Computed values

| formula | space group | functional | remark | result |
|---|---|---|---|---|
| In2TiO5 | Pnma | r2SCANh | - | ΔEf -2.42 eV atom⁻¹ |
| GeSi grown at 900 °C with 30% Si and Ga doping of 10^19.5 cm⁻³ | - | VASP (PBEsol) | in holes, at the solubility limit | log10 doping limit (cm⁻³) 20.84 |
| Ir5Ga | P63/mcm | r²SCAN | - | density 20.07 g/cm3; decomposition energy ΔEd (compound minus competing phases) 107 meV per atom; cohesive energy of the solid 6.45 eV atom⁻¹; DOS at EF 0.61 per eV per atom |
| ScFe4Al8 | I4/mmm | r²SCAN | - | volume per atom 14.2 Å³/atom |
| EuHfN2 | R-3m | r²SCAN | - | volume per atom 13.6 Å³/atom |
| Na2PbHg3Cl12 | C2/m | HSE06+D3 | - | density 4.45 g/cm3 |
| Al2O3: α-Al2O3 with 1 Al, 1 F and 2 N added, and 3 O removed, in charge state +2, structure 1a944a | - | r²SCAN | - | total energy change from the initial state -2.75 eV |
| GeO2 grown in a hydrogen ambient (10^0 bar, 1100 °C, anion share 0.9) with Al at a doping level of 10^15.1 cm⁻³ and given a post-growth anneal at 1100 °C | - | VASP (PBEsol with hybrid band edges) | hydrogen from H2 or its compound with the anion, whichever gives it the lower chemical potential | acceptor ionisation energy 0.313 eV |